## initially bare Au(100), after adsorbing 23.8 H per nm², reaction H(g) → H(surface), 1.34 nm² cell
rev-vdW-DF2//r2SCAN+rVV10 results
remark: r2SCAN+rVV10 missed its lab check; a rebuilt layer, which a real surface needn't reach
ΔEr averaged over coverage from 0 to this value: -2.13 eV